First-principles data

molybdenum(VI) oxide (P2_1, No. 4), wavelength: 355, thickness: 2000, diameter: 50, bias: 3, gap: HSE06, bands: semilocal
functional: a photodiode's simulation (drift-diffusion, with HSE06's gap and AMSET on r2SCAN's bands)
quantum efficiency at a wavelength of 355 nm: 100 %